hydroxylated α-cristobalite SiO₂(101) (4.9 OH/nm², single silanols), etch step (*O)2TiF2 + H2O(g) → (*O)TiF2(OH) + *OH (H2O breaking the Ti-O back bond; once the site has reacted with 1 HF; Ti in place of the reacting Si atom; the site also has a dative bond to *OH), 1.63 nm² cell
functional: HSE06-D3(BJ)//r2SCAN+rVV10 with a ωB97M-V cluster correction
remark: r2SCAN+rVV10 missed its lab check on barriers
intrinsic activation barrier (referenced to the adsorbed reactants): 0.97 eV
E(TS) − E(separated reactants): 0.29 eV
energy barrier for the reverse reaction: 0.20 eV

otherwise H-covered Si(001)-2×1 with rebonded SB steps, reaction SiH3Cl(g) → SiH3* + Cl* (dissociative adsorption) at two neighbouring rebonded atoms at a step's foot (bare Si and bare Si), 4.73 nm² cell
functional: rev-vdW-DF2//r2SCAN+rVV10
remark: r2SCAN+rVV10 missed its lab check on barriers
transition-state energy relative to the adsorbed state: -0.01 eV
apparent activation energy (TS relative to the separated reactants): -0.32 eV
activation energy for the back reaction: 2.25 eV
ΔE‡_overall, largest rise from any state to a subsequent one: 0.00 eV